Computed values

formula; case; method; remark; result
SiO2 on Si0.75Ge0.25(110) strained to Si; Si dangling bond (backed by three Si, a centre of the Pb family) near the interface, 0.9 Å into the Si0.75Ge0.25 from interface 1, total charge 0, reaction: Si• + HCl → Si-Cl + H; HISS; "one path at one site in one model; the released atom ends up bonded, not free; not checked against measurements"; "energy of the initial state relative to the neutral dangling bond alone and HCl in the gas 1.07 eV; energy of the transition state relative to the neutral dangling bond alone and HCl in the gas 1.38 eV; reaction energy from separated reactants to separated products 0.71 eV"
CH₃C(CH)O* → CH₃CCH* + O* on Al/Co-terminated CoAl(110); -; RPBE//rev-vdW-DF2; not checked against measurements; reaction energy (each species adsorbed separately) -0.85 eV
gas-phase reaction Sb(OtBu)3 → Sb(OtBu)2 + OtBu; -; a collision-limit estimate on PBE0-D3(BJ); not checked against measurements; "log10 of an upper bound on the high-pressure rate constant in s⁻¹ (200 °C) -13.1; log10 of an upper bound on the high-pressure rate constant in s⁻¹ (300 °C) -7.1; log10 of an upper bound on the high-pressure rate constant in s⁻¹ (400 °C) -3.0"
SiI(CH₃)₃* dissociation into SiI(CH₃)₂* and CH₃* on Cu(111); -; harmonic transition-state theory on RPBE//rev-vdW-DF2; "only an estimate, as no saddle converged; the reactant is unbound in this method, so this means little"; "log10 of the forward rate constant in s⁻¹ (200 °C) -4.3; log10 of the forward rate constant in s⁻¹ (300 °C) -1.6; log10 of the forward rate constant in s⁻¹ (400 °C) 0.4"